Simulation summary

[DFT-r2SCAN] AuSn (space group Pnma): absorption of a small sphere in water (400 to 700 nm) = 9.1 μm²/μm³, absorption of a small sphere in water (700 to 1350 nm) = 2.4 μm²/μm³
[DFT-r2SCAN] ScPd₂In₇ (space group I4/mmm): absorption of a small sphere in water (400 to 700 nm) = 12 μm²/μm³, absorption of a small sphere in water (700 to 1350 nm) = 4.1 μm²/μm³
[DFT-r2SCAN] B33 HfNi: absorption of a small sphere in water (400 to 700 nm) = 16 μm²/μm³, absorption of a small sphere in water (700 to 1350 nm) = 5.0 μm²/μm³
[DFT-r2SCAN] RhHf2N2 (space group I4/mmm): absorption of a small sphere in water (400 to 700 nm) = 17 μm²/μm³, absorption of a small sphere in water (700 to 1350 nm) = 9.2 μm²/μm³
[DFT-r2SCAN] Zr3RhPt2Zn3 (space group P-62m): absorption of a small sphere in water (400 to 700 nm) = 13 μm²/μm³, absorption of a small sphere in water (700 to 1350 nm) = 6.8 μm²/μm³
[DFT-r2SCAN] SrPdPt2Ga2 (space group P-3m1): absorption of a small sphere in water (400 to 700 nm) = 22 μm²/μm³, absorption of a small sphere in water (700 to 1350 nm) = 5.0 μm²/μm³
[DFT-r2SCAN] Sc₆CoAs₂ (space group P6̄2m): absorption of a small sphere in water (400 to 700 nm) = 17 μm²/μm³, absorption of a small sphere in water (700 to 1350 nm) = 5.6 μm²/μm³
[r2SCAN+rVV10] Ca₄SbTe₃ (space group Pm3̄m): absorption of a small sphere in water (400 to 700 nm) = 2.8 μm²/μm³, absorption of a small sphere in water (700 to 1350 nm) = 12 μm²/μm³
[DFT-r2SCAN] BaCuZnGa₂ (space group I4̄m2): absorption of a small sphere in water (400 to 700 nm) = 20 μm²/μm³, absorption of a small sphere in water (700 to 1350 nm) = 6.2 μm²/μm³
[DFT-r2SCAN] Pd₆CuIn₅ (space group Immm): absorption of a small sphere in water (400 to 700 nm) = 32 μm²/μm³, absorption of a small sphere in water (700 to 1350 nm) = 2.6 μm²/μm³
[DFT-r2SCAN] BaSr₂Pt₇B₂ (space group R3̄m): absorption of a small sphere in water (400 to 700 nm) = 21 μm²/μm³, absorption of a small sphere in water (700 to 1350 nm) = 4.3 μm²/μm³
[DFT-r2SCAN] Ag₃Ga₂Sn (space group Cmcm): absorption of a small sphere in water (400 to 700 nm) = 11 μm²/μm³, absorption of a small sphere in water (700 to 1350 nm) = 2.4 μm²/μm³